Computed values

crystal; symmetry; method; theoretical absorption onset energy minus bandgap [eV]; photon energy hν at the 10 per micron onset of direct absorption [eV]; direct optical absorption coefficient α at λ = 589 nm [per μm]; ideal solar cell efficiency for a 0.5 μm thick absorber with direct absorption only [%]
cerium neptunium sulfide (CeNpS₄); P4/mmm, tetragonal; r²SCAN shifted to the HSE06 gap; 0.15; 1.97; 25; 25.0
RbPaTe₂Cl; P2₁/m, monoclinic; r²SCAN+rVV10 shifted to the HSE06 gap; 0.13; 3.75; 0.00; 10.4
lithium protactinium tin sulfide (LiPaSnS₄); Imma, orthorhombic; r²SCAN+rVV10 shifted to the HSE06 gap; 0.39; 2.35; 4.7; 21.8
C₉H₁₈CoN₃OS₂; P1̄, triclinic; r²SCAN+rVV10 shifted to the HSE06 gap; 0.27; 3.11; 0.00; 6.2